Within PBEsol+DMFT, the (001) face of Pd₄Te in P-42₁c (film thickness 5.7 Å) is found to have a largest persistent d-electron local moment in the paramagnet of 0.052 μ_B, a largest instantaneous d-shell moment m_inst of 0.676 μ_B and a QP mass enhancement of 1.094.
The (10-10) face of Fe₂CoNi₃ in P-3m1 (film thickness 4.3 Å) was studied in PBEsol+DMFT, where its calculated electronic band gap equals 0.00 eV.
Within HSE06 hybrid DFT, the (100) face of Pd₅Zn₂Si in Pbam (film thickness 8.1 Å) (remark: doubtful: it includes the strain energy of another functional's geometry) is found to have a surface formation energy of 1.37 J/m2.
An Al_{Ge} center (9-fold site) in Sc₃Pd₂Ge₄ in C2/m (1/12 substitution) was studied in DFT (PBEsol), where its density of states within about 0.4 eV of the Fermi energy equals 0.470 states/eV per atom.